Computed values

crystal; case; functional; remark; log10 of the rate of crossing the barrier in s⁻¹ (from the gas at 1 Torr, per free site, 25 °C); log10 of the rate of crossing the barrier in s⁻¹ (from the gas at 1 Torr, per free site, 250 °C); log10 of the rate of crossing the barrier in s⁻¹ (from the gas at 1 Torr, per free site, 600 °C); log10 of the rate constant of crossing the barrier in s⁻¹ (from the adsorbed state, 25 °C); log10 of the rate constant of crossing the barrier in s⁻¹ (from the adsorbed state, 250 °C); log10 of the rate constant of crossing the barrier in s⁻¹ (from the adsorbed state, 600 °C)
(110) surface of silicon with every outermost atom terminated by a single hydrogen atom; etch step (*Si)(*SiH)2Si(OH) + H2O(g) → (*Si)(*SiH)Si(OH)2 + *SiH2 (H2O breaking the Si-Si chain bond), 1.25 nm² surface cell; transition-state theory on r2SCAN+rVV10; this method missed its lab check on barriers; -26.6; -14.3; -7.6; -22.7; -8.3; -0.5